DFT results

1. vanadyl difluoride (VOF2) (No. 44), 2D form, 2L: r2SCAN+D3(BJ) E_vac − E_CBM 6.12 eV
2. YAgCu (I4mm), Sr substituting for Y, 1 in 9: r²SCAN substitutional energy 1.08 eV
3. YRhZn2Cd2 (No. 44): SOGGA (remark: doubtful: the cell is unstable against strain in DFT) G_Hill 46.47 GPa, Young's modulus (Voigt–Reuss–Hill average) 122.3 GPa, Voigt-Reuss-Hill Poisson ratio ν_VRH 0.316, longitudinal wave speed cL in a polycrystal 4.442 km/s, aggregate shear-wave velocity VS 2.302 km/s, Debye temperature from elastic constants 296.8 K
4. Ti2Ag (I4/mmm), Bi substituting for Ag, 1 in 9: r²SCAN density of states within about 0.4 eV of the Fermi energy 0.831 states/eV per atom
5. Nb5Mo3 (No. 123), neutral C interstitial defect, 32-atom supercell, Nb-rich conditions: r²SCAN defect formation enthalpy ΔHf 0.07 eV
6. Ca2Mg2Cu, slab cut parallel to the (11-20) plane, about 8 Å thick, orientation given in the ordered crystal's axes, with barium in place of the outermost calcium: r²SCAN calculated Eg 0.00 eV
7. Ag4InBi (F-43m), Pb substituting for In, 1 in 4: HSE06 (remark: doubtful: it includes the strain energy of another functional's geometry) substitutional energy 0.10 eV
8. WPO5 (C2/c), Cl substituting for O (site 2 of 3), 1 in 20: r²SCAN lattice parameter a 6.969 angstrom, length of lattice vector b 8.273 angstrom, unit cell dimension c 7.287 angstrom, average distance from the dopant atom to the nearest neighboring atom 2.084 angstrom, atomic volume change ΔΩ/Ω0 4.042 %
9. In2Ga3P4As (Cm), neutral In-on-Ga antisite (site 1 of 3), 30-atom cell, from the pure elements: r²SCAN defect formation enthalpy ΔHf 0.20 eV
10. In6N3PAs2 (No. 157), (10-10)-oriented surface, 11.5 Å thick: SevenNet-l3i5 (machine-learned potential) surface energy γ 0.22 J m-2
11. Pd3In2Sb, slab cut parallel to the (110) plane, approximately 12 Å thick, indexed in the unit cell of the ordered structure: PBEsol WF 4.48 eV
12. Mg4Cd3Hg3S2Se8 (No. 6): PBEsol electron band mass 0.06 mₑ
13. AgAu3Hg4S4 (No. 2): r²SCAN (remark: doubtful: the cell and its end members may not have kept one structure) mixing energy relative to AuHgS and AgHgS in the C2/m structure -0.231 meV per atom
14. La3ScZn4 (No. 123), neutral Zn-site vacancy (5-fold site), 32-atom simulation cell, with respect to the elemental phases: r2SCAN+D3(BJ)-ATM defect formation enthalpy ΔHf 1.35 eV
15. BaYPt2 (No. 123): PBEsol wavenumber of the lowest-lying optical phonon at the Brillouin zone centre (negative if imaginary) 55.52 cm⁻¹
16. MgTl2SiTe4 (No. 121), (100)-oriented surface, 8.3 Å thick: TM (remark: doubtful: it includes the strain energy of another functional's geometry) surface energy γ 0.26 J m-2
17. Y3NiSn5 (No. 189), (10-10)-oriented surface, 6.6 Å thick: MACE-MPA-0 (machine-learned potential) surface energy γ 0.63 J m-2
18. ilmenite-type cadmium metastannate: DD-PBE0 calculated widest DOS gap near the Fermi level EF 3.315 eV, calculated ε(lowest unoccupied) − ε(highest occupied) 3.315 eV; vs measured: band gap = 3.07 eV (ilmenite)
19. M-type LuTaO4 (C2/c), Cr substituting for Lu, 1 in 4: HSE06 lattice parameter a 6.847 angstrom, length of lattice vector b 10.85 angstrom, unit cell dimension c 4.956 angstrom, avg. dopant–NN distance (8 neighbors) 2.324 angstrom, atomic volume change ΔΩ/Ω0 -2.211 %
20. MnPtSe4 (No. 10): HSE06 maximum spin magnetic moment on a single atom 3.815 μB
21. TiTaCN (No. 160), B at the C position, 1 of 7 replaced: LAK (remark: doubtful: it includes the strain energy of another functional's geometry) substitutional energy 0.51 eV
22. CeNi9Si2 (No. 141): HSE03 density of states within about 0.4 eV of the Fermi energy 0.580 states/eV per atom
23. Sc3CoIn (No. 194), Fe at the Co position, 1 of 6 replaced: PBEsol density of states within about 0.4 eV of the Fermi energy 0.873 states/eV per atom
24. Mo2S2SeTe (No. 6), 2D form, 1-layer: TASK (remark: doubtful) E_vac − E_CBM 3.51 eV